Computed values

amorphous In-Ga-Zn oxide (In:Ga:Zn = 2:1:2), Zn atom (bonded to 4 O; 3.41 Å from the defect) at an O vacancy holding two H (charge 0; as two H on metals; the missing O was bonded to 3 In and 1 Ga; nearest metals Ga at 1.9 Å, In at 2.3 Å, In at 2.6 Å, In at 2.6 Å and Ga at 3.3 Å); r2SCAN meta-GGA (remark: such values missed their lab check; a learned potential made the glass); QCC C_Q for Zn-67: 21.7 MHz; η_Q: 0.05
the reaction OH* → H* + O* on Co/Si-terminated CoSi(100); harmonic transition-state theory on RPBE//rev-vdW-DF2; lg(k_fwd/s⁻¹) at 200 °C: 1.9; lg(k_fwd/s⁻¹) at 300 °C: 3.8; lg(k_fwd/s⁻¹) at 400 °C: 5.2; log10 of the reverse rate constant in s⁻¹ at 300 °C, per site at unit coverages: 6.5